Calculated properties

Ba3CrSn2O9 (barium chromium tin oxide) (No. 12) was studied in r2SCAN+U, where its net moment equals 0.0 μB per atom. La2Co2AlC (Immm) was studied in r2SCAN meta-GGA, where its net moment equals 0.0 μB per atom. scacchite (manganese dichloride) (No. 166) was studied in r2SCAN+U+rVV10, where its net moment equals 0.0 μB per atom. Within r2SCAN meta-GGA, AgCuF4 (silver copper fluoride) (No. 14) is found to have a net moment of 0.0 μB per atom. Within r2SCAN+U, Ni(VO)2(PO4)2·4H2O (No. 87) is found to have a net moment of 0.1 μB per atom. Na2Ni(SeO4)2·2H2O (No. 2) was studied in r2SCAN+U, where its net moment equals 0.0 μB per atom. Ge2MnO6 (No. 136) was studied in r2SCAN+U, where its net moment equals 0.3 μB per atom. Within r2SCAN+U, Rb2Co(H2P2O7)2·2H2O (No. 2) is found to have a net moment of 0.1 μB per atom. Within r2SCAN+rVV10, 4Ha-niobium(IV) selenide is found to have a net moment of 0.3 μB per atom. AuIrF6 (P-1) was studied in r2SCAN meta-GGA, where its net moment equals 0.2 μB per atom. Ba3SrIrO6 (barium strontium iridium oxide) (No. 167) was studied in r2SCAN meta-GGA, where its net moment equals 0.1 μB per atom. Within r2SCAN meta-GGA, CN2Zr6 (No. 162) is found to have a net moment of 0.2 μB per atom. Bi3MnO7 (bismuth manganese oxide) (No. 6) was studied in r2SCAN+U, where its net moment equals 0.0 μB per atom. Within r2SCAN meta-GGA, MnGaAl3 intermetallic (No. 74) is found to have a net moment of 0.0 μB per atom. Within r2SCAN+U, F2MnNiO2 (No. 13) is found to have a net moment of 0.0 μB per atom.